Simulation summary

[HSE06 hybrid DFT] ordered AlSb0.75As0.25 (P-43m), zirconium substitutional on aluminum (ZrAl), an ordered alloy: nearest-neighbour Zr–As distance, charge state +1 = 2.62 Å, Zr displacement from the ideal lattice site, charge state +1 = 0.13 Å, nearest-neighbour Zr–As distance, charge state 0 = 2.65 Å, Zr displacement from the ideal lattice site, charge state 0 = 0.19 Å